DFT results

* gaseous tetrakis(ethylmethylamido)titanium (Ti(NEtMe)4), Ti atom (bonded to 4 N), one molecule in free space: r2SCAN+rVV10 length of the shortest titanium–nitrogen bond 1.91 Å, length of the longest titanium–nitrogen bond 1.92 Å
* free pair of neutral technetium and rhodium atoms, lowest-energy state found, with respect to the isolated atoms: scalar-relativistic MP2 (remark: not checked against measurements; less sure, as one determinant describes the pair poorly) interatomic potential at 1 Å 185.3 eV
* YIr4B4 (No. 86): r2SCAN a-axis lattice constant 7.605 Å, c-axis lattice parameter 3.960 Å [measured: a = 7.547, c = 3.98 Å (NdCo4B4 type, X-ray diffraction)]
* InGaZnO4 (No. 10), fluorine–hydrogen defect pair (F_i–H_i), Ga and Zn ordered in rows, charge +1, spin 1/2, about C1 symmetry, nucleus: Ga with 5 O at 1.88 to 2.07 Å, 1.91 Å from the atom with the most spin: DD-PBE0 on HSE06 geometries (remark: a lower, rearranged state exists; the isotropic part lacks core polarization) ⁶⁹Ga isotropic hyperfine coupling -99.3 MHz, dipolar hyperfine coupling T(⁶⁹Ga) (A∥ = A_iso + 2T) -2.71 MHz